Calculated properties

HSE06 run on GaP (gallium phosphide), S_{P}–v_{Ga} center, charge -1, spin 1/2, about Cs symmetry, nucleus: P with 4 Ga at 2.36 to 2.41 Å, 3.98 Å from the atom with the most spin, mean of 2 alike (remark: the isotropic part lacks core polarization) finished: smallest-magnitude principal value of the ³¹P hyperfine tensor = 18.5 MHz, ³¹P principal hyperfine coupling constant (intermediate in magnitude) = 19.4 MHz, strongest principal phosphorus-31 hyperfine coupling = 63.6 MHz